First-principles data

| Formula | System | Functional | Remark | Defect formation energy, q = 0 [eV] |
|---|---|---|---|---|
| one added water molecule (whole or as two hydroxyls) in amorphous In-Zn oxide (In:Zn = 1:2) | at a site beside a void where it rests at charge 0 as two hydroxyls, with O bonded to In at 2.12 Å, In at 2.20 Å, and O bonded to Zn at 1.99 Å, In at 2.25 Å, In at 2.33 Å, Fermi level at the conduction band minimum, against water vapour | HSE06 (relaxed in HSE06) | a learned potential made the glass; not checked against measurements, and a related check on crystals missed; without dispersion; one site in one model | -0.30 |